DFT results

thorutite (thorium titanate) | HSE03 | computed smallest direct gap 4.681 eV
Cd2Hg2SeSTe2 (space group Pmm2), -0.75% biaxial strain in the (010) plane | PET-MAD-S 1.6 (machine-learned potential) | volume 31.0 Å³/atom
PbLaAlO<sub>4</sub> (space group I4mm) | SevenNet-0 (machine-learned potential) | volume 13.3 Å³/atom
NbTi2TaC4 (space group Pmmm), at 16 GPa | DFT (PBEsol) | density of states within about 0.2 eV of the Fermi level 0.361 states/eV per atom
Mn<sub>3</sub>Sn (space group P6<sub>3</sub>/mmc), (0001) plane strained biaxially by -1% | DFT (PBEsol) (remark: doubtful) | density of states within about 0.2 eV of the Fermi level 0.953 states/eV per atom | spin polarisation near the Fermi level 22.42 %
hexagonal yttrium oxide (space group P-3m1), at a pressure of 10 GPa | DFT (PBE) | change in volume -6.289 %
InS (space group Fm-3m), at 1 GPa | PBE+SOC | density of states within about 0.2 eV of the Fermi level 0.509 states/eV per atom
Ga<sub>4</sub>N<sub>3</sub>Sb (space group P3m1) | rev-vdW-DF2 | volume 15.5 Å³/atom